Calculated properties

## a shorted capacitor of tetragonal (P4mm) PbZr0.5Ti0.5O3 (001) between V(001) electrodes, 16 cation planes thick, ending in (Zr,Ti)O2 below and PbO above, ordered alloy, bcc V strained to fit the film, single domain, polarized toward the top interface, at the interface that the polarization points toward
r2SCAN+rVV10 results
remark: not checked against measurements; the electrode is strained by up to 5.3%
distance between the film's outermost cation plane and the first electrode plane: 2.39 angstrom
buckling of the first electrode layer: 0.71 angstrom
electrode Bader charge (half nearest the interface): 2.11 e/nm²
average atoms-in-molecules (AIM) charge q(O) of the film's outermost oxygen: -1.23 e
z(outermost O) − z(outermost cations) in the film (z pointing outward): -0.04 angstrom

## parallel-plate capacitor of wurtzite-type Ga0.67Sc0.33N(0001) with both Ag(111) plates grounded, 8 cation layers, minority cation in zigzag chains, fcc Ag lattice-matched to the film, sharp interfaces, monodomain, interface at the head of P
r2SCAN+rVV10 results
remark: not checked against measurements
distance between the film's outermost cation plane and the first electrode plane: 2.47 angstrom
buckling of the first electrode layer: 0.34 angstrom
electrode Bader charge (half nearest the interface): -2.06 e/nm²
average atoms-in-molecules (AIM) charge q(N) of the film's outermost nitrogen: -1.64 e
z(outermost N) − z(outermost cations) in the film (z pointing outward): -0.62 angstrom

## a shorted capacitor of wurtzite Al0.67Sc0.33N (0001) between Mo(110) electrodes, 8 cation planes thick, ordered alloy with zigzag chains of the rarer cation, bcc Mo strained to fit the film, abrupt single-domain model, with Al in place of the metal of the electrode's first plane at its top interface, polarized toward the top interface, at the interface that the polarization points toward
r2SCAN+rVV10 results
remark: not checked against measurements; an electrode reconstructed
distance between the film's outermost cation plane and the first electrode plane: 2.72 angstrom
buckling of the first electrode layer: 0.12 angstrom
electrode Bader charge (half nearest the interface): -3.15 e/nm²
average atoms-in-molecules (AIM) charge q(N) of the film's outermost nitrogen: -2.23 e
z(outermost N) − z(outermost cations) in the film (z pointing outward): -0.54 angstrom

## Ir(111)/Pca2_1-Hf0.5Zr0.5O2(111)/Ir(111) junction in short circuit, 6 cation planes thick, ordered alloy, fcc Ir strained to fit the film, abrupt single-domain model, polarization counted from cubic fluorite, with 1/2 F added for each outermost cation at its top interface, polarized away from the top interface, at the interface that the polarization points away from
r2SCAN+rVV10 results
remark: not checked against measurements
distance between the film's outermost cation plane and the first electrode plane: 3.53 angstrom
buckling of the first electrode layer: 0.21 angstrom
electrode Bader charge (half nearest the interface): 2.89 e/nm²
average atoms-in-molecules (AIM) charge q(F) of the film's outermost fluorine: -0.78 e
average atoms-in-molecules (AIM) charge q(O) of the film's outermost oxygen: -1.13 e
z(outermost F) − z(outermost cations) in the film (z pointing outward): 1.24 angstrom

## a shorted capacitor of tetragonal (P4mm) PbZr0.5Ti0.5O3 (001) between Ru(0001) electrodes, 11 cation planes thick, ending in PbO, ordered alloy, hcp Ru strained to fit the film, single domain, at the interface that the polarization points away from
r2SCAN+rVV10 results
remark: not checked against measurements; an interface reacted
distance between the film's outermost cation plane and the first electrode plane: 2.65 angstrom
buckling of the first electrode layer: 0.20 angstrom
electrode Bader charge (half nearest the interface): 2.59 e/nm²
average atoms-in-molecules (AIM) charge q(O) of the film's outermost oxygen: -1.09 e
z(outermost O) − z(outermost cations) in the film (z pointing outward): 1.28 angstrom

## a shorted capacitor of polar (Pca21) Hf0.5Zr0.5O2 (001) between N-ended TiN(111) electrodes, 6 cation planes thick, ordered alloy, rock-salt TiN strained to fit the film, abrupt single-domain model, polarization counted from cubic fluorite, at the interface that the polarization points toward
r2SCAN+rVV10 results
remark: not checked against measurements; an electrode reconstructed; the film reconstructed here
distance between the film's outermost cation plane and the first electrode plane: 2.11 angstrom
buckling of the first electrode layer: 0.13 angstrom
electrode Bader charge (half nearest the interface): -3.57 e/nm²
average atoms-in-molecules (AIM) charge q(O) of the film's outermost oxygen: -1.26 e
z(outermost O) − z(outermost cations) in the film (z pointing outward): 0.50 angstrom

## VN/Zn0.67Mg0.33O/VN stack in short circuit ((0001)-oriented wurtzite film, V-terminated (111) electrodes), 8 cation planes thick, ordered alloy with zigzag chains of the rarer cation, rock-salt VN strained to fit the film, single domain, at the interface that the polarization points toward
r2SCAN+rVV10 results
remark: not checked against measurements; an electrode reconstructed; an interface reacted; the film reconstructed here
distance between the film's outermost cation plane and the first electrode plane: 2.72 angstrom
buckling of the first electrode layer: 0.06 angstrom
electrode Bader charge (half nearest the interface): 9.34 e/nm²
average atoms-in-molecules (AIM) charge q(O) of the film's outermost oxygen: -1.33 e
z(outermost O) − z(outermost cations) in the film (z pointing outward): 1.51 angstrom

## a shorted capacitor of tetragonal (P4mm) KNbO3 (001) between Rh-ended RhAl(001) electrodes, 16 cation planes thick, ending in NbO2 below and KO above, CsCl-type RhAl strained to fit the film, abrupt single-domain model, polarized toward the top interface, at the interface that the polarization points toward
r2SCAN+rVV10 results
remark: not checked against measurements; the electrode is strained by up to 5.6%
distance between the film's outermost cation plane and the first electrode plane: 2.50 angstrom
buckling of the first electrode layer: 0.20 angstrom
electrode Bader charge (half nearest the interface): 0.49 e/nm²
average atoms-in-molecules (AIM) charge q(O) of the film's outermost oxygen: -1.13 e
z(outermost O) − z(outermost cations) in the film (z pointing outward): 0.20 angstrom